First-principles data

crystal	case	method	remark	result
V_O near the a-SiO₂/β-Ga₂O₃(010) interface	0.8 Å into the β-Ga2O3 from interface 1, at a site bonded to 2 Ga + 1 Si	r²SCAN	one site in one model; includes a wider rearrangement of the stack; the same calculation in HSE06 missed its lab check	thermodynamic transition level ε(+2/0) relative to the β-Ga₂O₃ VBM 2.06 eV
C on O's site near the interface of amorphous Al2O3 on β-Ga2O3(-201)	interface 1, 3.4 Å deep in β-Ga₂O₃	TASK	one site in one model; a metastable level in HSE06; the same calculation in HSE06 missed its lab check	thermodynamic transition level ε(+1/0) relative to the β-Ga₂O₃ VBM 2.05 eV; thermodynamic transition level ε(0/-1) relative to the β-Ga₂O₃ VBM 2.32 eV